{"compound": "GaTa3N6", "space_group": "C2", "method": "r²SCAN", "density [g/cm³]": 9.27, "energy above competing phases [meV/atom]": 71, "cohesive energy [eV/atom]": 6.62}
{"compound": "Cu2ZnAs2", "space_group": "C2, No. 5", "method": "r²SCAN+rVV10", "density [g/cm³]": 6.36, "energy above competing phases [meV/atom]": 56, "cohesive energy [eV/atom]": 3.28, "states at Fermi level [per eV per atom]": 0.16}
{"compound": "Zn2MnVN4", "space_group": "I-42m, No. 121", "method": "r²SCAN", "density [g/cm³]": 5.33, "cohesive energy [eV/atom]": 4.28, "states at Fermi level [per eV per atom]": 0.074}
{"compound": "Cs2HgSnTe4", "space_group": "I-42m", "method": "r²SCAN+rVV10", "density [g/cm³]": 5.86, "energy above competing phases [meV/atom]": -23, "cohesive energy [eV/atom]": 2.70}
{"compound": "MgPdV2O6", "space_group": "C2/m", "method": "r²SCAN+U", "density [g/cm³]": 4.52, "energy above competing phases [meV/atom]": 53, "states at Fermi level [per eV per atom]": 0.13}
{"compound": "h-MnScO3", "expt.": "density = 4.48 g/cm³ (hexagonal, LuMnO3 type, X-ray)", "method": "r²SCAN+U", "density [g/cm³]": 4.47}
{"compound": "PdSc2O4", "space_group": "P2/c, No. 13", "method": "r²SCAN", "density [g/cm³]": 4.93, "energy above competing phases [meV/atom]": 127, "cohesive energy [eV/atom]": 6.16}
{"compound": "Ti2O3(SO4)", "space_group": "P2/c, No. 13", "method": "r²SCAN+rVV10", "density [g/cm³]": 3.66, "energy above competing phases [meV/atom]": 16, "cohesive energy [eV/atom]": 5.87}
{"compound": "CuBi", "space_group": "R-3", "method": "DFT-LDA", "density [g/cm³]": 10.30, "energy above competing phases [meV/atom]": 90, "states at Fermi level [per eV per atom]": 0.28}
{"compound": "W2Re3C", "space_group": "P-6m2, No. 187", "method": "r²SCAN", "density [g/cm³]": 19.12, "energy above competing phases [meV/atom]": 145, "cohesive energy [eV/atom]": 7.62, "states at Fermi level [per eV per atom]": 0.83}
{"compound": "CsMgMnBi2", "space_group": "P4_2/mmc, No. 131", "method": "r²SCAN", "density [g/cm³]": 5.98, "energy above competing phases [meV/atom]": 17, "cohesive energy [eV/atom]": 2.42, "states at Fermi level [per eV per atom]": 0.27}
{"compound": "Zn3InN3", "space_group": "P-4m2, No. 115", "method": "r²SCAN", "density [g/cm³]": 6.54, "energy above competing phases [meV/atom]": 7, "cohesive energy [eV/atom]": 3.07, "states at Fermi level [per eV per atom]": 0.00}
{"compound": "ordered LiIn0.5Al0.5Te2", "space_group": "I-4, No. 82", "method": "r²SCAN+rVV10", "density [g/cm³]": 4.44, "energy above competing phases [meV/atom]": -1, "cohesive energy [eV/atom]": 3.24}
{"compound": "PtGa2SiS6", "space_group": "P-1, No. 2", "method": "r²SCAN+rVV10", "density [g/cm³]": 4.35, "energy above competing phases [meV/atom]": 34, "cohesive energy [eV/atom]": 4.25}
{"compound": "TiMoN2", "space_group": "P6_3/mmc, No. 194", "method": "r²SCAN", "density [g/cm³]": 7.33, "energy above competing phases [meV/atom]": 201, "cohesive energy [eV/atom]": 6.01, "states at Fermi level [per eV per atom]": 0.69}
{"compound": "Ga3AlO3", "space_group": "P2_1/c, No. 14", "method": "r²SCAN", "density [g/cm³]": 5.06, "energy above competing phases [meV/atom]": 77, "cohesive energy [eV/atom]": 4.81, "states at Fermi level [per eV per atom]": 0.06}
{"compound": "LiNb2B6", "space_group": "P6/mmm, No. 191", "method": "r²SCAN", "density [g/cm³]": 5.32, "energy above competing phases [meV/atom]": -22, "cohesive energy [eV/atom]": 6.38, "states at Fermi level [per eV per atom]": 0.22}
{"compound": "BaW2O7", "space_group": "P21/c", "method": "r²SCAN", "density [g/cm³]": 7.56, "energy above competing phases [meV/atom]": 15, "cohesive energy [eV/atom]": 6.42}
{"compound": "NiCoIr2O6", "space_group": "Pmn2_1, No. 31", "method": "r²SCAN+U", "density [g/cm³]": 9.71, "energy above competing phases [meV/atom]": 49, "states at Fermi level [per eV per atom]": 0.28}
{"compound": "Ti7Ru6Os3Sb4", "space_group": "R3m, No. 160", "method": "r²SCAN", "density [g/cm³]": 10.27, "cohesive energy [eV/atom]": 5.93}
{"compound": "CrMoF7", "space_group": "C2/c", "method": "r²SCAN+U+rVV10", "density [g/cm³]": 3.62, "energy above competing phases [meV/atom]": 53}
{"compound": "NiIn2Sb3", "space_group": "P3", "method": "r²SCAN+rVV10", "density [g/cm³]": 6.37, "energy above competing phases [meV/atom]": 67, "cohesive energy [eV/atom]": 3.26, "states at Fermi level [per eV per atom]": 0.16}
{"compound": "ScSbN", "space_group": "P2_1/m, No. 11", "method": "r²SCAN+rVV10", "density [g/cm³]": 5.61, "energy above competing phases [meV/atom]": 52, "cohesive energy [eV/atom]": 5.39, "states at Fermi level [per eV per atom]": 0.10}
{"compound": "WRh3As5", "space_group": "Pm", "method": "r²SCAN+rVV10", "density [g/cm³]": 9.56, "energy above competing phases [meV/atom]": 101, "cohesive energy [eV/atom]": 4.98, "states at Fermi level [per eV per atom]": 0.35}